Computed values

Calculations on HfZrGe2O8 (#89) with MACE-MPA-0 (machine-learned potential) yield a bulk elastic modulus of 223 GPa.